First-principles data

Calculations on trigonal LiYbAg$_2$SbP [P3m1, #156] (1 + 1 superlattice) with MS0 yield a density of states within about 0.4 eV of the Fermi level of 0.132 states/eV per atom. With TM, we obtain for rhombohedral Zr$_2$B [R-3m, #166] a density of states within about 0.4 eV of the Fermi level of 0.667 states/eV per atom. With DFT-PBEsol, we obtain for tetragonal ZrPtCuIn [P4$_2$/mmc, #131] a density of states within about 0.4 eV of the Fermi level of 0.422 states/eV per atom. With DFT (LDA), we obtain for Fe2Co4ZnSi [P4/mmm] (1 + 1 superlattice) a density of states within about 0.4 eV of the Fermi level of 0.719 states/eV per atom, a spin polarisation near the Fermi level of -37.93 %, a shear modulus (Hill average) of 102.4 GPa, a Young's modulus (Hill average) of 269.8 GPa, a largest spin moment on one atom of 2.679 μB and a magnetocrystalline anisotropy (positive for an easy axis) of -0.002 meV/atom. With optB88-vdW, we obtain for orthorhombic HfZrTiAlN [Pmma, #51] (2 + 2 superlattice) a density of states within about 0.4 eV of the Fermi level of 0.579 states/eV per atom. With HSEsol+SOC, we obtain for orthorhombic YLuGe$_2$ [Pmma, #51] (1 + 1 superlattice) a density of states within about 0.4 eV of the Fermi level of 0.366 states/eV per atom. Calculations on tetragonal Sc$_6$Ru$_4$FeCo [P4/mmm, #123] (2 + 2 superlattice) with DFT-r2SCAN (remark: doubtful) yield a density of states within about 0.4 eV of the Fermi level of 0.696 states/eV per atom, a spin polarisation near the Fermi level of -17.70 % and a largest spin moment on one atom of 2.444 μB. Calculations on tetragonal TiIr [P4/mmm, #123] with DFT-HSE06 yield a density of states within about 0.4 eV of the Fermi level of 0.577 states/eV per atom. With LAK, we obtain for tetragonal YPd$_2$SiP [I4mm, #107] a density of states within about 0.4 eV of the Fermi level of 0.352 states/eV per atom. With AM05, we obtain for orthorhombic Sr$_2$La$_2$CoRh [Amm2, #38] (1 + 1 superlattice) a density of states within about 0.4 eV of the Fermi level of 0.988 states/eV per atom. With OFR2, we obtain for tetragonal LaPd$_2$SbP [P4/nmm, #129] a density of states within about 0.4 eV of the Fermi level of 0.393 states/eV per atom. With DFT-HSE06, we obtain for monoclinic Pt$_3$PdCoNiSi$_3$Ge$_3$ [Pm, #6] (1 + 1 superlattice) a density of states within about 0.4 eV of the Fermi level of 0.123 states/eV per atom. With AM05, we obtain for tetragonal AuAg$_2$S$_2$ [I4/mmm, #139] a density of states within about 0.4 eV of the Fermi level of 0.204 states/eV per atom. Calculations on tetragonal NbSnAs [P4/nmm, #129] with SCAN yield a density of states within about 0.4 eV of the Fermi level of 0.308 states/eV per atom. Calculations on cubic FeCoRuGe [F-43m, #216] (1 + 1 superlattice) with DFT (LDA) yield a density of states within about 0.4 eV of the Fermi level of 0.796 states/eV per atom, a spin polarisation near the Fermi level of -45.50 % and a largest spin moment on one atom of 2.980 μB. Calculations on Cr3Ge [Pm-3n] with DFT-HSE06 yield a density of states within about 0.4 eV of the Fermi level of 0.514 states/eV per atom. With DFT-PBEsol, we obtain for rhombohedral TiVN$_2$ [R-3m, #166] (1 + 1 superlattice) a density of states within about 0.4 eV of the Fermi level of 0.567 states/eV per atom. With r²SCAN+rVV10, we obtain for TiMoS2Te2 [P3m1] a density of states within about 0.4 eV of the Fermi level of 0.360 states/eV per atom. With DFT-HSE06, we obtain for monoclinic Fe$_3$CuSb$_4$Te$_4$ [Pm, #6] (remark: not the ground state) a density of states within about 0.4 eV of the Fermi level of 0.071 states/eV per atom, a spin polarisation near the Fermi level of -30.33 % and a largest spin moment on one atom of 2.952 μB. Calculations on L12 TiPt$_3$ [Pm-3m, #221] with r²SCAN+SOC (remark: doubtful: the average over energy may be far from the value at the Fermi level itself, and can even change the other way) yield a density of states within about 0.4 eV of the Fermi level of 0.652 states/eV per atom. Calculations on monoclinic CdSSe$_2$ [C2/m, #12] with v2-sregTM yield a density of states within about 0.4 eV of the Fermi level of 0.100 states/eV per atom. Calculations on In2SbAs [P4/mmm] (3 + 3 superlattice) with DFT-PBEsol yield a density of states within about 0.4 eV of the Fermi level of 0.512 states/eV per atom. With BEEF-vdW, we obtain for orthorhombic Zr$_2$Al$_3$ [Fdd2, #43] a density of states within about 0.4 eV of the Fermi level of 0.597 states/eV per atom. Calculations on orthorhombic MgZnSi [Pmmn, #59] (2 + 2 superlattice) with DFT-HSE06 yield a density of states within about 0.4 eV of the Fermi level of 0.107 states/eV per atom. With DFT-PBEsol, we obtain for trigonal Cs$_2$MoBr$_6$ [P-3m1, #164] a density of states within about 0.4 eV of the Fermi level of 0.406 states/eV per atom, a spin polarisation near the Fermi level of 99.34 % and a largest spin moment on one atom of 1.595 μB. Calculations on Yb2PdPtSb2 [P-4m2] (1 + 1 superlattice) with HISS yield a density of states within about 0.4 eV of the Fermi level of 0.604 states/eV per atom. Calculations on tetragonal SrAuP [I-4m2, #119] with DFT-r2SCAN yield a density of states within about 0.4 eV of the Fermi level of 0.179 states/eV per atom. Calculations on orthorhombic HfGe [Pnma, #62] with DFT-PBEsol yield a density of states within about 0.4 eV of the Fermi level of 0.278 states/eV per atom. Calculations on orthorhombic Ag$_2$Sb$_2$TeSe [Pmc2$_1$, #26] (1 + 1 superlattice) with MS-PBEl yield a density of states within about 0.4 eV of the Fermi level of 0.113 states/eV per atom. Calculations on YbPt2As2 [Fmmm] with DFT-r2SCAN (remark: doubtful: the average over energy may be far from the value at the Fermi level itself, and can even change the other way) yield a density of states within about 0.4 eV of the Fermi level of 2.001 states/eV per atom. With DFT (LDA), we obtain for monoclinic cobalt monogermanide a density of states within about 0.4 eV of the Fermi level of 0.687 states/eV per atom. With SCAN, we obtain for tetragonal BaAg$_2$Sb$_2$ [I4/mmm, #139] a density of states within about 0.4 eV of the Fermi level of 0.361 states/eV per atom.